DFT results

Crystal & Case & Method & Remark & Result \\
\hline
bare Ag(111) & ordered monolayer of the sulfonic acid C18H38O3S (R-SO3H → RSO3* + ½ H2, R = octadecyl), 3.97 molecules per nm², 2 per cell & optB88-vdW on rev-vdW-DF2 geometries & not checked against measurements & reaction energy per molecule relative to the uncoated surface and gas-phase molecules (negative = favorable) -2.94 eV \\
Ta(110) (clean surface) & ordered monolayer of the carboxylic acid C7H5F9O2 (R-COOH → RCOO* + ½ H2, R = 1H,1H,2H,2H-perfluorohexyl), 2.61 molecules per nm², 1 per cell & optB88-vdW on rev-vdW-DF2 geometries & not checked against measurements; a carboxylate has bent over, and binds through its carbon too & reaction energy per molecule relative to the uncoated surface and gas-phase molecules (negative = favorable) -4.10 eV \\
pristine (001) facet of monoclinic-phase ZrO$_{2}$ & ordered monolayer of the carboxylic acid C19H38O2 (R-COOH → RCOO* + H*, R = octadecyl, H* on a surface anion), 3.73 molecules per nm², 1 per cell & optB88-vdW on rev-vdW-DF2 geometries & not checked against measurements; the surface may rebuild to a lower form; includes a rearrangement of the surface & reaction energy per molecule relative to the uncoated surface and gas-phase molecules (negative = favorable) -4.43 eV \\
uncoated rutile-phase GeO$_{2}$(110) & ordered monolayer of the carboxylic acid C19H38O2 (R-COOH → RCOO* + H*, R = octadecyl, H* on a surface anion), 2.8 molecules per nm², 1 per cell & rev-vdW-DF2 & not checked against measurements; sensitive to the slab's thickness & reaction energy per molecule relative to the uncoated surface and gas-phase molecules (negative = favorable) -3.40 eV; area-normalised energy of reaction between the uncoated substrate and the vapour (negative when exothermic) -9.5 eV/nm² \\
Al(111) (clean surface) & ordered monolayer of the sulfonic acid C18H38O3S (R-SO3H → RSO3* + ½ H2, R = octadecyl), 4.84 molecules per nm², 1 per cell & optB88-vdW on rev-vdW-DF2 geometries & not checked against measurements; a thicker slab binds a little more weakly & reaction energy per molecule relative to the uncoated surface and gas-phase molecules (negative = favorable) -4.23 eV \\
bare β-Mo$_{2}$N(001) & ordered monolayer of the thiol C4H10S (R-SH → RS* + ½ H2, R = butyl), 5.54 molecules per nm², 1 per cell & BEEF-vdW on rev-vdW-DF2 geometries & not checked against measurements; r2SCAN+rVV10's magnetism here may be an artefact; the uncoated surface has a lower, rebuilt form & reaction energy per molecule relative to the uncoated surface and gas-phase molecules (negative = favorable) -1.82 eV \\
Pt(111) (clean surface) & ordered monolayer of the amine C10H6F17N (R-NH2 → RNH2*, R = 1H,1H,2H,2H-perfluorodecyl), 3 molecules per nm², 1 per cell & optB88-vdW on rev-vdW-DF2 geometries & not checked against measurements & reaction energy per molecule relative to the uncoated surface and gas-phase molecules (negative = favorable) -2.35 eV \\
bare AlN(10-10) & ordered monolayer of the carboxylic acid C19H38O2 (R-COOH → RCOO* + H*, R = octadecyl, H* on a surface anion), 2.59 molecules per nm², 2 per cell & r2SCAN+rVV10 on rev-vdW-DF2 geometries & not checked against measurements & reaction energy per molecule relative to the uncoated surface and gas-phase molecules (negative = favorable) -6.14 eV \\
Cu(110) (clean surface) & ordered monolayer of the amine C6H7N (R-NH2 → RNH2*, R = phenyl), 3.72 molecules per nm², 1 per cell & BEEF-vdW on rev-vdW-DF2 geometries & not checked against measurements; a thicker slab binds a little more weakly & reaction energy per molecule relative to the uncoated surface and gas-phase molecules (negative = favorable) -0.65 eV \\
bare rutile TiO2(110) & ordered monolayer of the phosphonic acid C12H24F3O3P (R-PO(OH)2 → RPO3H* + H*, R = 12,12,12-trifluorododecyl, H* on a surface anion), 3.49 molecules per nm², 2 per cell & rev-vdW-DF2 & not checked against measurements; sensitive to the slab's thickness; protons moved, so the layer isn't quite the equation's product & reaction energy per molecule relative to the uncoated surface and gas-phase molecules (negative = favorable) -3.30 eV; area-normalised energy of reaction between the uncoated substrate and the vapour (negative when exothermic) -11.5 eV/nm² \\
uncoated NiAl(110) substrate & ordered monolayer of the thiol C10H5F17S (R-SH → RS* + ½ H2, R = 1H,1H,2H,2H-perfluorodecyl), 2.89 molecules per nm², 1 per cell & r2SCAN+rVV10 on rev-vdW-DF2 geometries & not checked against measurements & reaction energy per molecule relative to the uncoated surface and gas-phase molecules (negative = favorable) -2.01 eV; bare-substrate work function 4.88 eV \\
bare wurtzite ZnO(10-10) & ordered monolayer of the phosphonic acid C11H23O3P (R-PO(OH)2 → RPO3H* + H*, R = undec-10-enyl, H* on a surface anion), 2.98 molecules per nm², 1 per cell & rev-vdW-DF2 & not checked against measurements & reaction energy per molecule relative to the uncoated surface and gas-phase molecules (negative = favorable) -3.95 eV; area-normalised energy of reaction between the uncoated substrate and the vapour (negative when exothermic) -11.8 eV/nm² \\
hydroxylated rutile SnO2(110), with 4.7 terminal OH and 4.7 bridging OH per nm² & ordered monolayer of the aminosilane C8H21NSi (O-H* + R-SiMe2(NMe2) → O-SiMe2R* + HNMe2, R = butyl), 3.11 molecules per nm², 2 per cell & rev-vdW-DF2 & not checked against measurements; sensitive to the slab's thickness & reaction energy per molecule relative to the uncoated surface and gas-phase molecules (negative = favorable) -0.53 eV; area-normalised energy of reaction between the uncoated substrate and the vapour (negative when exothermic) -1.6 eV/nm² \\
Re(0001) (clean surface) & ordered monolayer of the amine C18H39N (R-NH2 → RNH2*, R = octadecyl), 3.81 molecules per nm², 1 per cell & BEEF-vdW on rev-vdW-DF2 geometries & not checked against measurements & reaction energy per molecule relative to the uncoated surface and gas-phase molecules (negative = favorable) -1.87 eV; bare-substrate work function 5.23 eV \\
hydroxylated α-Al$_{2}$O$_{3}$(0001) slab with 15.3 bridging OH per nm² of surface & ordered monolayer of the silanetriol C11H27NO3Si (O-H* + R-Si(OH)3 → O-Si(OH)2R* + H2O, R = 11-aminoundecyl), 3.41 molecules per nm², 2 per cell & r2SCAN+rVV10 on rev-vdW-DF2 geometries & not checked against measurements; the silanes aren't cross-linked & reaction energy per molecule relative to the uncoated surface and gas-phase molecules (negative = favorable) -1.33 eV \\
bare Rh(111) & ordered monolayer of the phosphonic acid C11H26NO3P (R-PO(OH)2 → RPO3H* + ½ H2, R = 11-aminoundecyl), 3.22 molecules per nm², 1 per cell & r2SCAN+rVV10 on rev-vdW-DF2 geometries & not checked against measurements & reaction energy per molecule relative to the uncoated surface and gas-phase molecules (negative = favorable) -2.66 eV; bare-substrate work function 5.26 eV \\
bare La$_{2}$O$_{3}$(0001) in its hexagonal polymorph & ordered monolayer of the sulfonic acid C18H38O3S (R-SO3H → RSO3* + H*, R = octadecyl, H* on a surface anion), 4.99 molecules per nm², 2 per cell & BEEF-vdW on rev-vdW-DF2 geometries & not checked against measurements; includes a rearrangement of the surface & reaction energy per molecule relative to the uncoated surface and gas-phase molecules (negative = favorable) -1.72 eV \\
bare Mo(110) & ordered monolayer of the carboxylic acid C7H5F9O2 (R-COOH → RCOO* + ½ H2, R = 1H,1H,2H,2H-perfluorohexyl), 3.58 molecules per nm², 1 per cell & BEEF-vdW on rev-vdW-DF2 geometries & not checked against measurements; a carboxylate has bent over, and binds through its carbon too & reaction energy per molecule relative to the uncoated surface and gas-phase molecules (negative = favorable) -2.23 eV \\
bare Ir(111) & ordered monolayer of the phosphonic acid C6H6F9O3P (R-PO(OH)2 → RPO3H* + ½ H2, R = 1H,1H,2H,2H-perfluorohexyl), 3.14 molecules per nm², 2 per cell & r2SCAN+rVV10 on rev-vdW-DF2 geometries & not checked against measurements; a thicker slab probably binds a little more strongly & reaction energy per molecule relative to the uncoated surface and gas-phase molecules (negative = favorable) -2.07 eV \\
Ge(111) surface whose outermost atoms are each bonded to one terminal H & ordered monolayer of the alkene C14H28 (Ge-H* + R-CH=CH2 → Ge-CH2CH2R*, R = dodecyl), 3.61 molecules per nm², 1 per cell & BEEF-vdW on rev-vdW-DF2 geometries & not checked against measurements & reaction energy per molecule relative to the uncoated surface and gas-phase molecules (negative = favorable) -1.84 eV \\
uncoated GaN(10$\bar{1}$0) substrate & ordered monolayer of the thiol C4H10S (R-SH → RS* + H*, R = butyl, H* on a surface anion), 3.04 molecules per nm², 1 per cell & BEEF-vdW on rev-vdW-DF2 geometries & not checked against measurements & reaction energy per molecule relative to the uncoated surface and gas-phase molecules (negative = favorable) -2.65 eV \\
bare β-Ga2O3(010) & ordered monolayer of the carboxylic acid C19H38O2 (R-COOH → RCOO* + H*, R = octadecyl, H* on a surface anion), 2.91 molecules per nm², 2 per cell & r2SCAN+rVV10 on rev-vdW-DF2 geometries & not checked against measurements; the uncoated surface has a lower, rebuilt form & reaction energy per molecule relative to the uncoated surface and gas-phase molecules (negative = favorable) -4.25 eV \\
Ru(0001) (clean surface) & ordered monolayer of the phosphonic acid C10H6F17O3P (R-PO(OH)2 → RPO3H* + ½ H2, R = 1H,1H,2H,2H-perfluorodecyl), 2.27 molecules per nm², 1 per cell & BEEF-vdW on rev-vdW-DF2 geometries & not checked against measurements & reaction energy per molecule relative to the uncoated surface and gas-phase molecules (negative = favorable) -1.94 eV; bare-substrate work function 5.23 eV \\
bare tetragonal SrTiO3(001), TiO2-ended & ordered monolayer of the alcohol C8H18O (R-OH → RO* + H*, R = octyl, H* on a surface anion), 3.3 molecules per nm², 1 per cell & BEEF-vdW on rev-vdW-DF2 geometries & not checked against measurements & reaction energy per molecule relative to the uncoated surface and gas-phase molecules (negative = favorable) -1.73 eV \\
bare θ-TaN(0001), ending in Ta & ordered monolayer of the amine C6H7N (R-NH2 → RNH2*, R = phenyl), 3.84 molecules per nm², 2 per cell & r2SCAN+rVV10 on rev-vdW-DF2 geometries & not checked against measurements; the uncoated surface has a lower, rebuilt form; a ring has leant over, and binds through its carbons & reaction energy per molecule relative to the uncoated surface and gas-phase molecules (negative = favorable) -2.61 eV \\
uncoated RuAl(110) substrate & ordered monolayer of the alcohol C10H5F17O (R-OH → RO* + ½ H2, R = 1H,1H,2H,2H-perfluorodecyl), 2.66 molecules per nm², 1 per cell & optB88-vdW on rev-vdW-DF2 geometries & not checked against measurements; r2SCAN+rVV10's magnetism here may be an artefact & reaction energy per molecule relative to the uncoated surface and gas-phase molecules (negative = favorable) -2.18 eV \\
Ni(111) (clean surface) & ordered monolayer of the carboxylic acid C13H23F3O2 (R-COOH → RCOO* + ½ H2, R = 12,12,12-trifluorododecyl), 4.81 molecules per nm², 1 per cell & rev-vdW-DF2 & not checked against measurements & reaction energy per molecule relative to the uncoated surface and gas-phase molecules (negative = favorable) -1.76 eV; area-normalised energy of reaction between the uncoated substrate and the vapour (negative when exothermic) -8.5 eV/nm²; bare-substrate work function 5.36 eV \\